Simulation summary

- monoclinic ZrO2, point defect As_{O}, O site, CN = 3 (Zr), d_avg = 2.09 Å, M = 1 μB (q = 0), 0 μB (q = -1): HISS + one-dimensional multiphonon theory with HSE06 coupling (remark: it has rearranged away from the named sites; one charge is never the lowest (negative U); such values missed their lab check badly, and real capture can be far faster) direct multiphonon electron capture cross-section at 300 K, charge state 0 1.6e-18 cm²
- InGaZnO4 (P2/m), Mg on Zn's site next to N on O's site, with its cations ordered, on the O site with 2 Ga + 2 Zn neighbours at a mean 2.03 Å, net spin 1 μB at charge 0 and 0 μB at charge -1: r²SCAN + one-dimensional multiphonon theory with HSE06 coupling (remark: the pair isn't bound at some charges; such values missed their lab check badly, and real capture can be far faster) direct multiphonon electron capture cross-section at 300 K, charge state 0 3.1e-16 cm²
- beta-SiC, point defect Co_{Si}, total magnetic moment 1 μB for q = 0 and 2 μB for q = -1, metastable configuration at q = -1: r²SCAN + one-dimensional multiphonon theory with HSE06 coupling (remark: the carrier changes its orbital on the way; from an extrapolated curve; such values missed their lab check badly, and real capture can be far faster) direct multiphonon electron capture cross-section at 300 K, charge state 0 1.4e-15 cm²
- diamond cubic Si (Fd-3m), Ga on Si's site next to In on Si's site, net spin 1 μB at charge -1 and 0 μB at charge -2: HSE06 + one-dimensional multiphonon theory (remark: the pair isn't bound at some charges; depends on where the coupling is taken; such values missed their lab check badly, and real capture can be far faster) direct multiphonon electron capture cross-section at 300 K, charge state -1 4.2e-19 cm², direct multiphonon electron capture cross-section at 150 K, charge state -1 1e-19 cm², direct multiphonon electron capture cross-section at 450 K, charge state -1 7.1e-19 cm², direct multiphonon rate coefficient for electron capture at T = 300 K into the defect with initial charge q = -1 8.8e-12 cm³/s, local Arrhenius activation energy of the electron-capture cross-section σn at about 300 K, trap charge -1 before capture 0.04 eV
- monoclinic HfO2 (P21/c), vacancy of Hf next to a vacancy of O, on the O site with 3 Hf neighbours at a mean 2.08 Å, net spin 1 μB at charge -1 and 0 μB at charge -2: DD-r²SCAN + one-dimensional multiphonon theory with HSE06 coupling (remark: one charge is never the lowest (negative U); the carrier changes its orbital on the way; the host also self-traps holes; from an extrapolated curve; near or past the s-wave limit, so it only shows fast capture; such values missed their lab check badly, and real capture can be far faster) direct multiphonon hole capture cross-section at 300 K, charge state -2 1.2e-13 cm²
- hexagonal La2O3 (P-3m1), point defect N_{O}, total magnetic moment 0 μB for q = +7 and 1 μB for q = +6, metastable configuration at q = +6: HSE06 + one-dimensional multiphonon theory (remark: it has rearranged away from the named sites; one charge is never the lowest (negative U); an unsure charge correction; the carrier changes its orbital on the way; from an extrapolated curve; other routes probably dominate; such values missed their lab check badly, and real capture can be far faster) direct multiphonon electron capture cross-section at 300 K, charge state +7 2.8e-15 cm², direct multiphonon electron capture cross-section at 150 K, charge state +7 2.9e-15 cm², direct multiphonon electron capture cross-section at 450 K, charge state +7 2.5e-15 cm², direct multiphonon rate coefficient for electron capture at T = 300 K into the defect with initial charge q = +7 3.2e-08 cm³/s, local Arrhenius activation energy of the electron-capture cross-section σn at about 300 K, trap charge +7 before capture -0.01 eV
- cubic Y2O3 (Ia-3), vacancy of Y, on the Y site with 6 O neighbours at a mean 2.28 Å, net spin 1 μB at charge -2 and 0 μB at charge -3: HISS + one-dimensional multiphonon theory with HSE06 coupling (remark: one charge is never the lowest (negative U); the host also self-traps holes; from an extrapolated curve; near or past the s-wave limit, so it only shows fast capture; such values missed their lab check badly, and real capture can be far faster) direct multiphonon hole capture cross-section at 300 K, charge state -3 6.6e-15 cm²
- β-Ga2O3 (C2/m), Hf on Ga's site next to a vacancy of Ga, on the Ga site with 4 O neighbours at a mean 1.84 Å and the Ga site with 4 O neighbours at a mean 1.84 Å, net spin 1 μB at charge -1 and 0 μB at charge -2, in a metastable form at charge -2: DD-r²SCAN + one-dimensional multiphonon theory with HSE06 coupling (remark: it has rearranged away from the named sites; one charge is never the lowest (negative U); such values missed their lab check badly, and real capture can be far faster) direct multiphonon electron capture cross-section at 300 K, charge state -1 3.1e-20 cm²
- ZB GaAs, (C_{As}–V_{As}) defect complex, total magnetic moment 0 μB for q = 0 and 1 μB for q = -1, metastable configuration at q = 0: r²SCAN + one-dimensional multiphonon theory with HSE06 coupling (remark: one charge is never the lowest (negative U); such values missed their lab check badly, and real capture can be far faster) direct multiphonon electron capture cross-section at 300 K, charge state 0 2.4e-16 cm²
- wurtzite GaN (P63mc), P on N's site next to a vacancy of N, net spin 1 μB at charge +2 and 0 μB at charge +1: r²SCAN + one-dimensional multiphonon theory with HSE06 coupling (remark: one charge is never the lowest (negative U); one charge would lose its carrier to a band; from an extrapolated curve; other routes probably dominate; such values missed their lab check badly, and real capture can be far faster) direct multiphonon electron capture cross-section at 300 K, charge state +2 4.3e-22 cm²
- β-Si3N4, (Mg_{Si}–H_{i}) defect complex, total spin moment of 1 μB in the -2 charge state and 0 μB in the -3 charge state: DD-r²SCAN + one-dimensional multiphonon theory with HSE06 coupling (remark: one charge is never the lowest (negative U); it has rearranged away from the named sites; the pair isn't bound at some charges; one vibration describes it poorly; from an extrapolated curve; other routes probably dominate; such values missed their lab check badly, and real capture can be far faster) direct multiphonon hole capture cross-section at 300 K, charge state -3 3.3e-21 cm²
- Ge-I, (C_{Ge}–S_{Ge}) defect complex, total spin moment of 1 μB in the +1 charge state and 0 μB in the 0 charge state: DD-r²SCAN + one-dimensional multiphonon theory with HSE06 coupling (remark: other routes probably dominate; such values missed their lab check badly, and real capture can be far faster) direct multiphonon electron capture cross-section at 300 K, charge state +1 4.7e-18 cm²